compound  symmetry  case  functional  remark  result
CRu$_{4}$Si$_{3}$  No. 146  -  PBEsol  -  volume 12.4 Å³ per atom
GdGa2AlO6  Cm  -  PBE  doubtful  hole mass (harmonic mean over directions) 1.518 m_e
GeN$_{8}$Si$_{4}$Sn  No. 6  +1% equibiaxial strain in (001)  GFN1-xTB (tight binding)  -  computed smallest direct gap 1.847 eV
Al$_{8}$Ni$_{3}$Ti  No. 21  -  PBEsol  -  density 4.088 g/cm³; mean distance to the nearest neighbour 2.487 Å; lattice constant a 5.024 Å; lattice constant b 8.516 Å; lattice constant c 8.351 Å; mean distance from the Ni site to its 10 nearest neighbours 2.517 Å
MoN$_{2}$Ru$_{2}$Zr  No. 99  external pressure of 6 GPa  PBE  -  density of states within about 0.2 eV of the Fermi level 0.765 states/eV per atom
Hf$_{2}$IrSi$_{8}$Ti$_{5}$  No. 6  -  r²SCAN  -  volume 15.1 Å³ per atom
MnPTe$_{3}$  No. 12  -  r2SCAN+rVV10  -  magnetic moment 0.00 μB per atom
CuFeV2O6  R3  -  PBE+U  -  formation energy -1.92 eV per atom